Calculated properties

Formula, Symmetry, System, Functional, Theoretical band-gap energy [eV]
AlSF, "P4/nmm, #129", -, vdW-DF-cx, 0.00
KGeSb, P3m1, -, hybrid DFT (HSE06), 0.59
CuAgGeSeTe₂, "P2₁, #4", -, DFT (r2SCAN), 0.21
Bi₃SbS₄Br₄, "P1, #1", -, HSE06+D3(BJ), 2.04
GeSbTe₃, "P2₁/m, #11", at 2 GPa, r2SCAN+rVV10, 0.00
IrPt₄, "I4/m, #87", -, hybrid DFT (HSE06), 0.00
CdGePAs, "R3m, #160", -, DFT (r2SCAN), 0.00
MgCu₂VTe₄, "I4̄2m, #121", -, PBEsol+SOC, 0.00
Bi₃GaO, "Pm3̄m, #221", -, DFT (r2SCAN), 0.00
LuScN₂, "Cmmm, #65", -, HSEsol+SOC, 0.70
CrAlCl₆, "R3̄, #148", -, PBEsol+DMFT, 1.75
Hg₄CdSSe₄, "Imm2, #44", -, hybrid DFT (HSE06), 0.19